Ge1 O6 Si2 (space group C2, monoclinic), uniaxially strained by +1.5% along [100]; PET-OMAD-S (machine-learned potential); E_strain: 0.528 meV atom⁻¹; uniaxial stress σ (positive in tension): 0.869 GPa
Br1 Cs1 F2 Tl1 (space group Imm2, orthorhombic), uniaxially strained by +2% along [001]; MACE-MPA-0+D3(BJ) (machine-learned potential); E_strain: 0.468 meV atom⁻¹; uniaxial stress σ (positive in tension): 0.270 GPa
In3 P2 Sb1 (space group I-4m2, tetragonal), -0.5% isotropic strain within the (110) plane; LDA (remark: doubtful: it includes the strain energy of another functional's geometry); E_strain: -2.632 meV atom⁻¹
Bi1 O2 Y2 (space group I4/mmm, tetragonal), ε_biax = +1.5% in the (001) plane, all other strains zero; PBE; E_strain: 5.230 meV atom⁻¹; average in-plane stress (σ_xx + σ_yy)/2 (tensile > 0): 2.797 GPa
ordered Sc0.6In0.4N (space group I4/mmm, tetragonal), ε_biax = +1.5% in the (001) plane, all other strains zero; RPBE; E_strain: 6.258 meV atom⁻¹; average in-plane stress (σ_xx + σ_yy)/2 (tensile > 0): 5.416 GPa
BNT (space group R3, rhombohedral), +1.6% [0001] uniaxial strain, lateral dimensions fixed; r2SCAN; E_strain: 1.637 meV atom⁻¹; uniaxial stress σ (positive in tension): 2.750 GPa
Mo1 S2 Se2 W1 (space group P3m1, trigonal), +1.2% isotropic strain within the (0001) plane; SevenNet-l3i5+D3(BJ) (machine-learned potential); E_strain: 3.765 meV atom⁻¹; average in-plane stress (σ_xx + σ_yy)/2 (tensile > 0): 2.620 GPa
cubic barium metastannate, uniaxially strained by +1% along [111]; CHGNet 0.3.0 (machine-learned potential); E_strain: 0.587 meV atom⁻¹; uniaxial stress σ (positive in tension): 1.274 GPa
LiAuSn2 (space group P-3m1), -1.5% uniaxial strain along [0001]; TPSS (remark: doubtful); E_strain: 0.790 meV atom⁻¹
Ga4 N6 Sc1 Y1 (space group Cm, monoclinic), +2.4% isotropic strain within the (001) plane; MACE-MPA-0 (machine-learned potential); E_strain: 10.61 meV atom⁻¹; average in-plane stress (σ_xx + σ_yy)/2 (tensile > 0): 5.257 GPa
Pb1 S1 Se1 Sn1 (space group R3m, rhombohedral), +2% isotropic strain within the (0001) plane; PBEsol; E_strain: 4.731 meV atom⁻¹; average in-plane stress (σ_xx + σ_yy)/2 (tensile > 0): 1.520 GPa
Mo4Se7Te (space group Pm), +1.5% biaxial strain in the (001) plane; SevenNet-0+D3(BJ) (machine-learned potential); E_strain: 5.604 meV atom⁻¹; average in-plane stress (σ_xx + σ_yy)/2 (tensile > 0): 2.822 GPa